Calculated properties

Within HSE06 on r2SCAN geometries, the F-43m SiGe host with vanadium incorporated at 3.12% of the silicon lattice positions (7.3×10²⁰ cm⁻³) (ordered alloy, neutral dopants in a periodic supercell, undoped r2SCAN lattice parameters, without SOC) (remark: this method missed its lab check) is found to have an optical effective mass of the holes of 0.436 m_e and a unscreened plasma energy of 1.52 eV.
the F-43m GaP host with zinc incorporated at 3.12% of the gallium lattice positions (7.7×10²⁰ cm⁻³) (without spin-orbit coupling, periodic arrangement of neutral dopant atoms, undoped bulk r2SCAN cell dimensions) was studied in TASK on r2SCAN geometries (remark: the same calculation in HSE06 missed its lab check), where its optical effective mass of the holes equals 0.442 m_e and its unscreened plasma energy equals 1.55 eV.
Within r²SCAN, heavily zinc-doped GaP (F-43m, 1.5×10²¹ dopant atoms/cm³ on 6.25% of the gallium sites) (without spin-orbit coupling, periodic arrangement of neutral dopant atoms, undoped bulk r2SCAN cell dimensions) (remark: the same calculation in HSE06 missed its lab check) is found to have an optical effective mass of the holes of 0.490 m_e and a unscreened plasma energy of 2.08 eV.
Within LAK on r2SCAN geometries, heavily magnesium-doped AlP (F-43m, 1.5×10²¹ dopant atoms/cm³ on 6.25% of the aluminum sites) (without spin-orbit coupling, periodic arrangement of neutral dopant atoms, undoped bulk r2SCAN cell dimensions) (remark: the same calculation in HSE06 missed its lab check) is found to have an optical effective mass of the holes of 0.770 m_e and a unscreened plasma energy of 1.65 eV.
Within TASK on r2SCAN geometries, GaAlAs2 (P-4m2) with Cd on 3.12% of the Ga sites (3.4×10²⁰ cm⁻³) (ordered alloy, periodic array of neutral dopants, at the undoped r2SCAN lattice, no spin-orbit coupling) (remark: the same calculation in HSE06 missed its lab check) is found to have an optical effective mass of the holes of 0.518 m_e and a unscreened plasma energy of 0.954 eV.
Within r²SCAN, the F-43m AlP host with magnesium incorporated at 1.56% of the aluminum lattice positions (3.8×10²⁰ cm⁻³) (without spin-orbit coupling, periodic arrangement of neutral dopant atoms, undoped bulk r2SCAN cell dimensions) (remark: the same calculation in HSE06 missed its lab check) is found to have an optical effective mass of the holes of 0.734 m_e and a unscreened plasma energy of 0.845 eV.
the F-43m AlAs host with beryllium incorporated at 3.12% of the aluminum lattice positions (6.8×10²⁰ cm⁻³) (without spin-orbit coupling, periodic arrangement of neutral dopant atoms, undoped bulk r2SCAN cell dimensions) was studied in TASK on r2SCAN geometries (remark: the same calculation in HSE06 missed its lab check), where its optical effective mass of the holes equals 0.555 m_e and its unscreened plasma energy equals 1.30 eV.
GaAlAs₂:Cd (P-4m2, [Cd] = 3.4×10²⁰ cm⁻³, 3.12% of Al sites) (ordered alloy, neutral dopants in a periodic supercell, undoped r2SCAN lattice parameters, without SOC) was studied in TASK on r2SCAN geometries (remark: the same calculation in HSE06 missed its lab check), where its optical effective mass of the holes equals 0.530 m_e and its unscreened plasma energy equals 0.943 eV.